Calculations on the Al-terminated θ-CuAl2(110) / one sheet of graphene / Al-terminated θ-CuAl2(110) junction (listed from the bottom up, matched at 1:4:1 surface cells, strained by up to 1.3%, each crystal's close-packed rows turned from the last one's by 28° then 28°, taking the sheet's zigzag rows) with r2SCAN+rVV10 (remark: an idealized interface) yield a net areal charge density σ_Bader of the lower CuAl2 of 0.3 e/nm², a net Bader charge per area of the graphene of -0.5 e/nm² and a Q_Bader/A of the upper CuAl2 of 0.3 e/nm².